Simulation summary

Task: estimate the r²SCAN result for MgNiH3 (Pm-3m) (remark: the crystal is unstable).
Answer: ΔE for H2 release -0.48 eV per molecule

Task: estimate the r²SCAN result for epsilon-ZrH2.
Answer: ΔE for H2 release 1.85 eV per molecule and relative mass loss Δm/m_0 for the first H2 release step 1.08 %